Computed values

According to DFT-PBEsol, AgAlTe2 (space group Pm) (+3% uniaxial strain along [100]) (remark: doubtful: the average over energy may be far from the value at the Fermi level itself, and can even change the other way) has a density of states within about 0.4 eV of the Fermi energy of 0.472 states/eV per atom.

At the DFT (r2SCAN) level, Al3N2P (space group P3m1) shows a density of states within about 0.4 eV of the Fermi energy of 0.082 states/eV per atom.

At the DFT (LDA) level, trigonal Nb3MoS7Se (space group P3m1, no. 156) ((0001) biaxial strain, ε_∥ = +1.5%, ε_⊥ = 0) (remark: doubtful) shows a density of states within about 0.4 eV of the Fermi energy of 0.544 states/eV per atom.

At the DFT (LDA) level, hexagonal InB7N8 (space group P-6m2, no. 187) (remark: doubtful) shows a density of states within about 0.4 eV of the Fermi energy of 0.062 states/eV per atom.